Simulation summary

* Si-site Ga near the a-SiO2/a-InGaZnO4 interface, 5.7 Å into the amorphous SiO2 from interface 1, at a site bonded to 4 O: TASK (remark: one site in one model; one charge is only metastable; the same calculation in HSE06 missed its lab check) E_t − E_v (0/-1), a-InGaZnO4 -0.30 eV
* O-site N near the a-Al2O3/a-InGaZnO4 interface, 0.2 Å into the amorphous InGaZnO4 from interface 1: HISS (remark: one site in one model; one charge is only metastable; the glass itself may hold the carrier; includes a wider rearrangement of the stack; an unsure charge correction; its depth differs with its charge; the same calculation in HSE06 missed its lab check) E_t − E_v (+6/+5), a-InGaZnO4 -0.53 eV
* Ga-site Sn with added F close to the a-HfO2/a-InGaZnO4 interface, 1.1 Å into the amorphous InGaZnO4 from interface 1: HISS (remark: one site in one model; a metastable level in HSE06; the passivant doesn't stay bonded at the defect; includes a wider rearrangement of the stack; involves a charge at which the stack's own anions bond to each other; the same calculation in HSE06 missed its lab check) E_t − E_v (+2/+1), a-InGaZnO4 2.35 eV